{"formula": "amorphous In-Ga-O with In:Ga = 2:1", "case": "In atom (bonded to 4 O and 1 H; to 6 O without the defect; 1.95 Å from the defect) at an O vacancy holding two H (charge 0; as two H on metals; the missing O was bonded to 2 In and 1 Ga; nearest metals Ga at 1.9 Å, In at 2.0 Å, In at 2.1 Å, In at 3.4 Å and In at 3.8 Å)", "xc": "r2SCAN", "remark": "such values missed their lab check, which had only other elements; a learned potential made the glass; the structure isn't a minimum in HSE06; includes a lasting rearrangement of the glass", "quadrupole coupling C_Q of ¹¹⁵In [MHz]": -273, "field-gradient asymmetry η": 0.25}
{"formula": "In2O3 with an amorphous structure", "case": "In atom (bonded to 4 O at 2.09 to 2.13 Å), pristine, quenched model 6", "xc": "r2SCAN", "remark": "such values missed their lab check, which had only other elements; a learned potential made the glass; the sign means little, as η is near 1", "quadrupole coupling C_Q of ¹¹⁵In [MHz]": -279, "field-gradient asymmetry η": 0.91}
{"formula": "amorphous In-Zn-O with In:Zn = 2:1", "case": "In atom (bonded to 6 O at 2.10 to 2.35 Å), pristine, quenched model 7", "xc": "r2SCAN", "remark": "such values missed their lab check, which had only other elements; a learned potential made the glass", "quadrupole coupling C_Q of ¹¹⁵In [MHz]": -247, "field-gradient asymmetry η": 0.62}
{"formula": "amorphous phase of In-Ga-Zn-O with 2:1:3 cation stoichiometry", "case": "In atom (bonded to 6 O; 3.91 Å from the defect) at an O vacancy holding two H (charge +2; as one H on metal and a hydroxyl; the missing O was bonded to 2 In and 2 Zn; nearest metals In at 2.1 Å, In at 2.2 Å, Zn at 2.6 Å, Zn at 3.1 Å and Zn at 3.2 Å)", "xc": "HSE06 on r2SCAN geometries", "remark": "such values missed their lab check, which had only other elements; a learned potential made the glass", "quadrupole coupling C_Q of ¹¹⁵In [MHz]": -224}
{"formula": "amorphous phase of In-Ga-Zn-O with 3:1:1 cation stoichiometry", "case": "In atom (bonded to 5 O; 3.32 Å from the defect) at interstitial H (charge +1; as a hydroxyl; nearest metals In at 2.6 Å, Ga at 2.7 Å, In at 2.7 Å, In at 2.9 Å and In at 3.0 Å)", "xc": "HSE06 on r2SCAN geometries", "remark": "such values missed their lab check, which had only other elements; a learned potential made the glass", "quadrupole coupling C_Q of ¹¹⁵In [MHz]": 171}
{"formula": "amorphous In-Ga-O with In:Ga = 1:1", "case": "In atom (bonded to 6 O at 2.07 to 2.48 Å), pristine, quenched model 5", "xc": "r2SCAN", "remark": "such values missed their lab check, which had only other elements; a learned potential made the glass", "quadrupole coupling C_Q of ¹¹⁵In [MHz]": 160, "field-gradient asymmetry η": 0.38}
{"formula": "amorphous phase of In-Ga-Zn-O with 2:1:2 cation stoichiometry", "case": "In atom (bonded to 5 O at 2.06 to 2.23 Å), pristine, quenched model 5", "xc": "HSE06 on r2SCAN geometries", "remark": "such values missed their lab check, which had only other elements; a learned potential made the glass", "quadrupole coupling C_Q of ¹¹⁵In [MHz]": 289}
{"formula": "amorphous In-Ga-O with In:Ga = 1:2", "case": "In atom (neighbours O at 2.09, 2.10, 2.13, 2.30 and 2.38 Å; H at 1.81 Å; nearest metal Ga at 3.00 Å; 1.81 Å from the defect) at interstitial H (charge -1; as H on metal; nearest metals In at 1.8 Å, Ga at 1.9 Å, Ga at 2.6 Å, In at 2.7 Å and Ga at 3.2 Å)", "xc": "LAK on r2SCAN geometries", "remark": "such values missed their lab check, which had only other elements; a learned potential made the glass; usually not the lowest form at this charge", "quadrupole coupling C_Q of ¹¹⁵In [MHz]": -281, "field-gradient asymmetry η": 0.35}
{"formula": "amorphous phase of In-Ga-Zn-O with 10:1:1 cation stoichiometry", "case": "In atom (bonded to 5 O; 2.67 Å from the defect) at interstitial H (charge -1; as a hydroxyl; nearest metals In at 2.3 Å, Zn at 2.4 Å, In at 2.5 Å, In at 2.7 Å and In at 2.9 Å)", "xc": "r2SCAN", "remark": "such values missed their lab check, which had only other elements; a learned potential made the glass; it may ionize in a larger cell; metals trap two of the electrons, and in HSE06 such forms are almost never as stable as charge +1; includes a lasting rearrangement of the glass", "quadrupole coupling C_Q of ¹¹⁵In [MHz]": 150, "field-gradient asymmetry η": 0.74}
{"formula": "amorphous In-Ga-Zn oxide (In:Ga:Zn = 3:2:1)", "case": "In atom (bonded to 5 O and 1 H; to 6 O without the defect; 1.86 Å from the defect) at interstitial H (charge -1; as H on metal; nearest metals Zn at 1.6 Å, In at 1.9 Å, In at 2.8 Å, Ga at 3.1 Å and In at 3.4 Å)", "xc": "LAK on r2SCAN geometries", "remark": "such values missed their lab check, which had only other elements; a learned potential made the glass; usually not the lowest form at this charge; includes a lasting rearrangement of the glass", "quadrupole coupling C_Q of ¹¹⁵In [MHz]": 239}
{"formula": "amorphous In-Zn-O with In:Zn = 1:2", "case": "In atom (bonded to 5 O at 2.08 to 2.20 Å), pristine, quenched model 6", "xc": "HSE06 on r2SCAN geometries", "remark": "such values missed their lab check, which had only other elements; a learned potential made the glass; the sign means little, as η is near 1", "quadrupole coupling C_Q of ¹¹⁵In [MHz]": 189}
{"formula": "amorphous In-Zn-O with In:Zn = 5:1", "case": "In atom (bonded to 6 O; to 5 O without the defect; 3.32 Å from the defect) at an O vacancy holding two H (charge 0; as two H on metals; the missing O was bonded to 3 In; nearest metals In at 2.0 Å, In at 2.1 Å, In at 2.2 Å, In at 3.3 Å and Zn at 3.3 Å)", "xc": "HSE06 on r2SCAN geometries", "remark": "such values missed their lab check, which had only other elements; a learned potential made the glass", "quadrupole coupling C_Q of ¹¹⁵In [MHz]": -118}